In2AgCu2Pd3 [No. 160]; HISS; calculated bandgap energy 0.0 eV
Pt4NiAl2Co3 [Amm2]; HISS; calculated bandgap energy 0.0 eV
Sn2AuNiPd4 [No. 47], lattice parameters set to Pd4NiCuSn2 values; DFT (r2SCAN); mean distance to the closest neighbouring atom 2.727 angstrom; mean bond length between the Au site and its 12 nearest neighbours 2.771 angstrom
Ta2TiGe [Cmcm]; DFT (PBEsol) (remark: without LO-TO splitting); highest optical phonon frequency at Γ 276 cm^-1
GaCoLuO4 [No. 8]; DFT (r2SCAN); smallest first-neighbour distance of cobalt 1.983 angstrom; maximum first-shell Co–neighbour separation r_max 2.316 angstrom
TiWSi2 [No. 31], (010) in-plane biaxial strain of -3.6%; DFT (r2SCAN); electronic density of states near the Fermi level (within about 0.2 eV) 0.622 states/eV per atom; E_strain 41.95 meV per atom; direction-averaged in-plane stress σip (positive for tension) -12.62 GPa
WV3C2N2 [P-6m2]; hybrid DFT (HSE06); net magnetic moment μ 0.4 μB/atom
ZnCo2Fe [No. 225]; DFT (PBEsol) (remark: without LO-TO splitting); highest optical phonon frequency at Γ 275 cm^-1